Calculated properties

| Compound | Symmetry | System | Theory | Result |
|---|---|---|---|---|
| Ge$_{5}$C$_{3}$ | #8 | +2% biaxial strain in the (001) plane, other dimensions held | GFN1-xTB (tight binding) | DOS near E$_{F}$ (about ±0.2 eV) 0.163 states/eV per atom; total energy per atom referenced to zero strain 7.182 meV/atom; mean in-plane stress σ$_{∥}$ (positive = tensile) 3.500 GPa |
| silver indium selenide (AgInSe$_{2}$) | #156 | - | OFR2 | DOS near E$_{F}$ (about ±0.2 eV) 0.177 states/eV per atom |